GGA-PBEsol run on RbK3I4Br2Cl2 (space group P1) finished: shear modulus (VRH average) = 4.34 GPa, E_Hill = 11.55 GPa, max. Γ phonon freq. (computed cell) = 187.5 1/cm, enthalpy of mixing ΔH_mix from the Cm end members Rb2I2BrCl and K2I2BrCl = -0.344 meV per atom, Poisson's ratio (Hill) = 0.330, polycrystalline P-wave velocity = 2.270 km/s
TPSSh run on HfSn2GeO8 (space group Cmm2) finished: calculated band gap = 3.0 eV
r²SCAN run on Li4CuNBrCl (space group Imm2) finished: calculated band gap = 1.5 eV
GGA-PBEsol run on Sr4ZnAu (space group P4/mmm) finished: E_f = -0.2 eV per atom
SCAN run on CsBiF4 (space group P4/mmm) finished: calculated minimum direct energy gap = 5.019 eV
GGA-PBEsol run on Pd2CdCu3 (space group P4/mmm) finished: bulk resistivity × MFP, c direction = 14.07 10⁻¹⁶ Ω m²
mBEEF run on Ta3Nb4 (space group I4/mmm), +1.5% biaxial strain in the (110) plane finished: calculated band gap = 0.0 eV
HSE run on ScIrSi3 (space group I4mm) finished: elastic stiffness c33 = 276.4 GPa, elastic stiffness c44 = 43.46 GPa, Poisson's ratio (Hill) = 0.349, polycrystalline P-wave velocity = 5.623 km/s, transverse sound velocity vt of the polycrystalline aggregate = 2.707 km/s, Debye temperature from elastic constants = 358.9 K
GGA-PBEsol run on MgCd3SeTe3 (space group Pmm2) finished: volume = 32 A^3/atom
LDA run on Ba2Mg (space group I4/mmm) (remark: doubtful: it relaxed to a cell whose proportions differ from the given one's by over 8%) finished: N(E) within ~0.2 eV of EF = 1.160 states/eV per atom, average electron speed at the Fermi level = 3.545 10⁵ m/s
MACE-MPA-0 (machine-learned potential) run on YTiNO2 (space group I212121) finished: volume = 12 A^3/atom
r²SCAN+D3(BJ) run on YFI2 (space group P63/mmc), -3% equibiaxial strain in (11-20) finished: calculated band gap = 2.9 eV
GW (G0W0 from r²SCAN) run on KMg4Sb3 (space group R-3m) finished: calculated minimum direct energy gap = 1.811 eV
r²SCAN run on TiIr2Au (space group P4/mmm), on the lattice of TiIr2Cu finished: N(E) within ~0.2 eV of EF = 0.533 states/eV per atom, average electron speed at the Fermi level = 4.550 10⁵ m/s, directionally averaged bare plasma frequency = 5.065 eV, ħω_p,ab = 5.258 eV, Drude plasma frequency for light polarized along c = 4.657 eV, orientationally averaged ρλ figure of merit = 10.24 10⁻¹⁶ Ω m²
r²SCAN run on Ta2InC (space group R3m) finished: density ρ = 13.13 g/cm³, mean nearest-neighbor separation = 2.390 Å, unit cell dimension a = 3.128 Å, cell parameter along the c axis = 21.88 Å, average distance from the Ta site to its 3 nearest neighbors = 2.184 Å
r²SCAN run on Rb2Li4PSb (space group Pmm2) finished: volume = 27 A^3/atom
HSE run on LiSbS (space group C2/m), at 3 GPa finished: volume = 21 A^3/atom
r²SCAN run on CrTiWN3 (space group P3m1) finished: E_f = -0.8 eV per atom
HSE run on W3Ta (space group R-3m), on the lattice of W3Fe finished: calculated band gap = 0.0 eV
rVV10 run on SnPt2S4Se2 (space group P3m1), -3% uniaxial deformation along [1-100] (remark: without LO-TO splitting) finished: highest optical phonon frequency at Γ = 319 1/cm
PBEsol+DMFT run on VPt (space group Pm-3m), on the lattice of VRu finished: largest persistent d-electron local moment in the paramagnet = 1.107 Bohr magnetons, max. d-shell μ_inst = 2.159 Bohr magnetons, quasiparticle mass enhancement factor m*/mb = 1.880
GW (G0W0 from LDA) run on fluorite-type SrCl2, +1.2% equibiaxial strain in (111) finished: calculated band gap = 7.6 eV; vs experimental value: unstrained SrCl2 (Fm-3m): band gap = 7.5 eV
AM05 run on SnNbGe2 (space group Pmc21) finished: volume = 19 A^3/atom
PET-MAD-S 1.6 (machine-learned potential) run on orthorhombic Cu2GeSe3, -1% equibiaxial strain in (001) (remark: without LO-TO splitting) finished: highest optical phonon frequency at Γ = 267 1/cm
HSE run on ZrWCoSi2 (space group I-4m2), +3% equibiaxial strain in (110) finished: volume = 16 A^3/atom
r²SCAN run on ZnHgSe2 (space group Cm) finished: electron effective mass = 0.05 mₑ
r²SCAN run on Cd4SSe3 (space group R3m), +2% equibiaxial strain in (0001) finished: strain energy = 6.027 meV per atom, direction-averaged in-plane stress σip (positive for tension) = 1.708 GPa
WC run on Sc2CH2 (space group P-3m1), +0.5% equibiaxial strain in (0001) finished: N(E) within ~0.2 eV of EF = 0.145 states/eV per atom, strain energy = 0.295 meV per atom, direction-averaged in-plane stress σip (positive for tension) = 1.445 GPa
r²SCAN run on Cs2AuBr (space group R3m) finished: E_f = -1.2 eV per atom
r²SCAN run on Ag2Se (space group P212121) finished: shear modulus (VRH average) = 13.97 GPa, E_Hill = 39.11 GPa, Poisson's ratio (Hill) = 0.400, polycrystalline P-wave velocity = 3.215 km/s, transverse sound velocity vt of the polycrystalline aggregate = 1.312 km/s, Debye temperature from elastic constants = 162.6 K; vs experimental value: Debye temperature = 141 K (298 K)
HSE run on In5N2PAs2 (space group Imm2) finished: E_f = 0.0 eV per atom
r²SCAN run on InGa3AlAs2Sb3 (space group Cm), under 4.5 GPa (remark: without LO-TO splitting) finished: highest optical phonon frequency at Γ = 353 1/cm